Calculated properties

Crystal & Space group & Case & Method & Remark & Result \\
\hline
gas-phase dissociation InMe(iPr) → InMe + iPr & - & - & PBE0-D3(BJ)//ωB97X-D3(BJ) & not checked against measurements & D_0 0.69 eV \\
wurtzite AlN alloyed with Y at 16.7% of the cation sites & - & (0001) thin film under +2% biaxial strain, one quasirandom Al$_{40}$Y$_8$N$_{48}$ supercell & r²SCAN+rVV10 & not checked against measurements & static dielectric constant perpendicular to c at fixed strain 9.49; static dielectric constant along c at fixed strain 11.93 \\
adsorbate-free Cu(111) surface & - & ordered monolayer of the amine C10H6F17N (R-NH2 → RNH2*, R = 1H,1H,2H,2H-perfluorodecyl), grafting density 3.64 molecules/nm², 2 per simulation cell & r²SCAN+rVV10 on rev-vdW-DF2 geometries & this kind of calculation missed its lab check; such changes were mostly too negative & WF shift vs. uncoated substrate -1.44 eV \\
layer of atomic N on the Mo(110) surface & - & N at a coverage of 10.7 × 10¹⁸ atoms m⁻² & rev-vdW-DF2 & this method missed its lab check on pure metals & mean adsorption energy per N atom (N taken from gaseous NH3 minus 3/2 H2, negative if exothermic) -0.53 eV \\
diamond cubic Si & Fd-3m & B on Si's site next to interstitial C, in its lowest form at each charge & HSE06 & - & ε(0/-1) − E$_{VBM}$ at ΔV/V = -1.5% (hydrostatic) 1.090 eV; ε(0/-1) − E$_{VBM}$ at ΔV/V = +1.5% (hydrostatic) 1.124 eV; defect level E(0/-1) − E$_v$ in the most stable orientation, uniaxially stressed along [110] to -1% strain 1.012 eV \\
the gas-phase reaction CH3CH2NHCH3 → CH3CH2NH + CH3 & - & - & a collision-limit estimate on r²SCAN-D4//PBE0-D3(BJ) with Lindemann falloff & not checked against measurements & log10(k$_{max}$ / s⁻¹) at 300 °C in 100 Pa N$_2$, with k$_{max}$ an upper bound on the rate constant -9.0 \\
As-doped 4H-SiC (P6₃mc, 1.0×10²¹ cm⁻³, 2.08% of C sites substituted) & - & periodic supercell, dopant charge state q = 0, h site next to 4 Si, undoped r2SCAN cell parameters, site point group 3m, SOC not included & LAK on r²SCAN geometries & not checked against measurements & calculated forbidden energy gap of the dopant-free host 3.008 eV \\
freestanding (010)-oriented Hf$_{0.5}$Zr$_{0.5}$O$_2$ thin film 6 cation layers thick, cut from the ferroelectric orthorhombic Pca2_1 phase & - & c-axis polarization, alternating hafnium and zirconium planes, H$_2$O uptake of 3 per 27 Å² per side & r²SCAN+rVV10 & not checked against measurements; some molecules are loosely bound and turn easily; sensitive to the arrangement of H & size of the vacuum-level shift from one face to the other 0.01 eV; change in ionization potential relative to the bare film (from the bulk VBM, averaged over both surfaces) -1.40 eV \\
gaseous GaMe(NMe2) & - & name: (dimethylamido)(methyl)gallium & r²SCAN-D4//ωB97X-D3(BJ) & not checked against measurements & first vertical ionization energy 7.38 eV; adiabatic ionisation potential (AIP) 6.20 eV; EA_v 0.71 eV; AEA 1.18 eV; vertical detachment energy (VDE) of the anion 1.48 eV \\
alpha-aluminum(III) oxide & - & pair made of a N-for-O substitution and a Cl-for-O substitution, charge state 0 & r2SCAN & - & Bader charge of one O atom 4.8 Å from the defect center -1.67 e \\
initial complex formed by CuI and SiH$_4$ en route to Cu(SiH$_3$) and HI via gas-phase silylation & - & singlet spin state & ωB97X-D3(BJ) & - & Cu-I internuclear distance for the bond broken in going from reactants to products 2.38 Å; Mayer bond order for the copper–iodine bond that undergoes cleavage in the reaction 1.07; H-Si internuclear distance for the bond broken in going from reactants to products 1.56 Å; Mayer bond order for the hydrogen–silicon bond that undergoes cleavage in the reaction 0.59; Cu–Si distance (bond formed in the reaction) 2.48 Å; Mayer bond index of the Cu-Si bond that the reaction creates 0.41 \\
gas-phase dissociative electron attachment e⁻ + TiCpBr2 → TiBr2⁻ + Cp & - & - & PBE0-D3(BJ)//ωB97X-D3(BJ) & not checked against measurements; a ground state's spin is unsure & E$_{th}$ (thermochemical, 0 K) 2.49 eV \\
Al$_3$Zr (zirconium trialuminide) & I4/mmm & Al-Zr divacancy, Strukturbericht D0_23 & PBEsol + transition-state theory with r²SCAN vibrations & the same calculation in r2SCAN missed its lab check on diffusion in compounds; a lower path may exist & log10 of the defect diffusivity in the basal plane in cm²/s at 300 °C -19.8 \\
amorphous HfSiO4 & - & one He atom, at one cell's lowest site, centred 3.36 Å from the nearest atom of the undisturbed glass, closest contact He to O 3.36 Å & PBE0-D3(BJ) on r²SCAN+rVV10 geometries & not checked against measurements; a learned potential made the glass & ΔE$_{sol}$ (free gas → dissolved state, negative if exothermic) -0.06 eV \\
amorphous phase of SiO$_2$ & - & one triplet O2 molecule, bottleneck of the migration path in one cell (ring of 9 Si, 9 O), centred 2.25 Å from the nearest unperturbed host atom, with a shortest contact of 2.56 Å between O and O & r²SCAN on r²SCAN+rVV10 geometries & not checked against measurements; a learned potential made the glass; the search can miss sites where the gas takes an electron or reacts & percolation barrier for permeation through the glass, measured from the free gas 0.81 eV; percolation barrier for diffusion through the glass, measured from the deepest site 0.92 eV \\
Al$_{0.67}$Sc$_{0.33}$N:B (8.33 cat%), layered hexagonal structure with the layers fixed flat & - & epitaxially strained to the (0001) plane of the wurtzite phase at +2% biaxial strain, single Al$_{28}$Sc$_{16}$B$_4$N$_{48}$ SQS & HSE06 on r²SCAN+rVV10 geometries & not checked against measurements & energy referenced to the wurtzite film 137.9 meV per formula unit \\
argon–technetium neutral-atom pair in isolation & - & lowest electronic state found, positive when Tc carries the partial positive charge & scalar-relativistic r²SCAN & - & dipole moment at R = 0.6 Å 1.35 D; dipole moment at R = 0.7 Å 2.16 D; dipole moment at R = 0.8 Å 2.89 D; dipole moment at R = 0.9 Å 2.65 D; dipole moment at R = 1 Å -0.18 D; dipole moment at R = 1.1 Å 0.67 D \\
monoclinic hafnium(IV) oxide & - & pair made of a N-for-O substitution and an Al-for-Hf substitution, charge +3, spin 1/2, on the O site with 3 Hf at a mean 2.08 Å, about C1 symmetry, nucleus: N with 2 O at 1.30 to 1.35 Å, 1 Al at 1.92 Å and 1 Hf at 2.84 Å, part of the defect and with the most spin & HSE06 & - & smallest-magnitude principal value of the ¹⁴N hyperfine tensor 6.21 MHz; nitrogen-14 hyperfine interaction tensor eigenvalue with the middle absolute value 7.38 MHz; principal ¹⁴N hyperfine coupling constant of largest magnitude 110 MHz; core-polarization correction to the ¹⁴N Fermi-contact hyperfine coupling -33.7 MHz \\
hydroxylated bixbyite In2O3(111), with 3.4 bridging OH per nm² & - & reaction O-ZnEt* + H2O → O-Zn(OH)* + C2H6 (co-reactant's ligand exchange; following O-H* + ZnEt2 → O-ZnEt* + C2H6; the grafted Zn is bonded to one O and one OH of the surface), 1.78 nm² cell & transition-state theory on HSE06-D3(BJ)//r²SCAN+rVV10 & r2SCAN+rVV10 missed its lab check on barriers & log k (base 10, s⁻¹) referenced to the adsorbed state, T = 400 °C 3.6 \\
In-Ga-Zn oxide (amorphous, 2:2:1 metal atomic ratio) & - & O atom (bonded to 2 In and 1 Ga at 1.87 to 2.15 Å), defect-free quenched configuration #2 & LAK on r²SCAN geometries & such values missed their lab check; a learned potential made the glass & ¹⁷O C_Q 5.73 MHz \\
transition state of the gas-phase addition MoO2(acac)2 + H2O → MoO(acac)2(OH)2 & - & singlet path; acac: acetylacetonate & ωB97X-D3(BJ) & - & length of the breaking H–O bond 1.22 Å; bond order (Mayer) of the H–O bond undergoing cleavage 0.46; length of the forming Mo–O bond 2.18 Å; Mayer bond order of the incipient Mo···O bond 0.69; length of the forming H–O bond 1.19 Å; Mayer bond order of the incipient H···O bond 0.49 \\
surface reaction HCO* → CH* + O* on the Al-terminated γ-TiAl(110) surface & - & - & optB88-vdW//rev-vdW-DF2 & the same calculation in rev-vdW-DF2 missed its lab check & reaction barrier measured from the adsorbed reactant 0.23 eV \\
nitrogen–germanium neutral-atom pair in isolation & - & lowest-energy electronic solution found, classical scattering integral over the repulsive part of the pair potential, energy as E$_{CM}$ & scalar-relativistic LDA & not checked against measurements & elastic momentum-transfer cross section Q$_m$ at 100 eV 2.27 Å²; elastic momentum-transfer cross section Q$_m$ at 300 eV 1.28 Å²; elastic momentum-transfer cross section Q$_m$ at 1000 eV 0.605 Å²; elastic momentum-transfer cross section Q$_m$ at 3000 eV 0.266 Å² \\
Ir(EtCp)(chd) adsorbed on Ir(211) precovered with 1.6 (EtCp) per nm² & - & 1.82 nm² cell, chd: 1,3-cyclohexadiene & rev-vdW-DF2 & - & q$_{Bader}$(ads) -0.43 e; ΔΦ (after minus before adsorption) -0.35 eV; highest-frequency harmonic mode of the adsorbate 3067 cm-1 \\
a-In-Ga-Zn-O (In:Ga:Zn = 1:4:1) containing an H_i defect & - & sample #1, 174 atoms & r²SCAN + transition-state theory & a learned potential made the glass; the activation energy is too high, to judge by measurements & lg(D / cm² s⁻¹) at 100 °C for q = +1 -18.2; lg(D / cm² s⁻¹) at 200 °C for q = +1 -14.8; lg(D / cm² s⁻¹) at 300 °C for q = +1 -12.6; lg(D / cm² s⁻¹) at 400 °C for q = +1 -11.1 \\
SrVO$_3$(001)/Pca2_1-HfO$_2$(001)/SrVO$_3$(001) heterostructure in short circuit with VO$_2$ electrode termination at both interfaces & - & 8 cation planes thick, cubic perovskite SrVO3 strained to fit the film, abrupt single-domain model, polarization counted from cubic fluorite & r²SCAN+rVV10 & this method missed its lab check; the electrode is strained by up to 7.2%; an electrode reconstructed; sensitive to spin; includes any change in the interface's bonding & n-type SBH difference between polarization states (away from minus toward the electrode) -0.60 eV; Φ$_n$(P away from electrode) − Φ$_n$(P toward electrode), scaled to a thick film -0.52 eV; effective electrode screening length (λ$_{eff}$) -0.042 Å \\
H$_2$SO$_4$-assisted hydrolysis of the B-O bond in B(OH)$_2$-OSi(OH)$_3$ (a borosilicate glass cluster model) in aqueous solution & - & associative mechanism, 3 additional explicit waters, preformed etchant complex at 1 mol/L & ωB97M-V/C-PCM//B3LYP-D4 & this method missed its lab check & Gibbs free energy of the reactant complex relative to the separated reactants at 25 °C 19.5 kJ mol⁻¹; activation free energy from the separated reactants to the first transition state (B–O bond formation) at 25 °C 50.6 kJ mol⁻¹; free-energy difference at 25 °C (first intermediate, an adduct, minus separated reactants) 28.8 kJ mol⁻¹; Gibbs free energy of the second intermediate (adduct) relative to the separated reactants at 25 °C 62.5 kJ mol⁻¹; Gibbs free energy of TS3 (B-O bond cleavage) relative to the separated reactants at 25 °C 64.8 kJ mol⁻¹; Gibbs energy ΔG of the post-reactive complex relative to the reactants at infinite separation (25 °C) 15.7 kJ mol⁻¹ \\
InP (indium monophosphide) & - & H interstitial defect, charge +1, atom: P with 1 H at 1.42 Å and 3 In at 2.58 Å, 1.4 Å from the defect & HSE06 ΔSCF on r²SCAN geometries & such values missed their lab check, which had only other elements; one k-point can split like atoms by about 0.3 eV & P 2p XPS chemical shift relative to the defect-free host 1.01 eV \\
tetragonal polymorph of ZrO$_2$ (P42/nmc) with 6.25% of its cation sites taken by Sc and 6.25% by V & - & fully relaxed, single Zr$_{28}$Sc$_2$V$_2$O$_{64}$ SQS & r2SCAN & not checked against measurements; the tetragonal cell is distorted, and is tetragonal only on average; the cell is held, and may deform if free & ε$_∞$ (mean) 5.12 \\
aqueous Al(OH)F(H$_2$O)-OAl(OH)$_2$(H$_2$O) + F⁻ reaction (Al–O cleavage, Al$_2$O$_3$ cluster model) & - & microsolvated by 3 extra waters, 1 mol/L etchant, metal binds the entering ligand first & r²SCAN-D4/SMD//B3LYP-D4 & this method missed its lab check; includes the metal's uptake of water; the metal may hold too few waters; forms with a further bridge, which can be much lower, were left out & Gibbs free energy of the reactant complex relative to the separated reactants at 25 °C -15.7 kJ mol⁻¹; Gibbs free energy of the first transition state (Al-F bond formation and H transfer) relative to the separated reactants at 25 °C -5.9 kJ mol⁻¹; intermediate free energy referenced to the free reactants (bond not yet broken, entering group other than water bonded to the metal, 25 °C) -48.0 kJ mol⁻¹; free energy of the second transition state (Al–O bond breaking) relative to the isolated reactants at 25 °C -21.3 kJ mol⁻¹; Gibbs energy ΔG of the post-reactive complex relative to the reactants at infinite separation (25 °C) -35.4 kJ mol⁻¹ \\
gas-phase reaction TaCl(OiPr)4 → Ta(OiPr)4 + Cl & - & - & ωB97M(2)//PBE0-D3(BJ) & - & BDE_298 465.4 kJ mol⁻¹ \\
V_O in amorphous In-Zn-O (In:Zn = 5:1 at. ratio) & - & mean of the values at the individual sites & HSE06 (relaxed in HSE06) & a learned potential made the glass; probably too shallow; leaves out levels buried in the valence band, so may be too shallow; some of its traps are shallow in r2SCAN, and may ionise in a larger cell & occupied Kohn–Sham defect level relative to the CBM, q = 0 -0.86 eV \\